| Crystal | Symmetry | System | Theory | Remark | Result |
|---|---|---|---|---|---|
| tetragonal AlNaSi | No. 129 | +2.25% biaxial strain in the (001) plane | LDA | - | density of states within about 0.2 eV of the Fermi level 0.141 states/eV per atom; energy relative to the unstrained cell 6.435 meV/atom; mean in-plane stress, positive in tension 2.296 GPa |
| tetragonal TiTaC2 | No. 123 | at 5 GPa | PBE | - | density of states within about 0.2 eV of the Fermi level 0.286 states/eV per atom; mean Fermi velocity 7.165 10⁵ m/s |
| rhombohedral Al2Hf5C3 | No. 166 | - | PBE | - | density of states within about 0.2 eV of the Fermi level 0.256 states/eV per atom |
| rhombohedral ordered Sn0.1Ge0.9 | No. 160 | -2.4% uniaxial strain along [1-100] | PBEsol | doubtful: the k-mesh, or the interpolation on it, may be too coarse | density of states within about 0.2 eV of the Fermi level 0.052 states/eV per atom |
| YNbSe2Te2 | P-6m2 | - | PBE+D3(BJ) | - | density of states within about 0.2 eV of the Fermi level 0.840 states/eV per atom |
| orthorhombic NbHfSrBaO6 | No. 47 | - | r2SCAN | - | density of states within about 0.2 eV of the Fermi level 0.281 states/eV per atom |
| B2 YAu | Pm-3m | - | PBEsol | - | density of states within about 0.2 eV of the Fermi level 0.608 states/eV per atom; mean Fermi velocity 6.092 10⁵ m/s; shear modulus (Hill average) 32.61 GPa; Young's modulus (Hill average) 87.91 GPa; elastic constant C11 131.5 GPa; elastic constant C12 78.69 GPa |
| WTaS4 | - | isolated sheet, +1.5% uniaxial strain in its plane, at right angles to a shortest lattice vector | PBE | - | density of states within about 0.2 eV of the Fermi level 0.400 states/eV per atom; energy relative to the unstrained cell 2.584 meV/atom; uniaxial stress, positive in tension 1.848 N/m |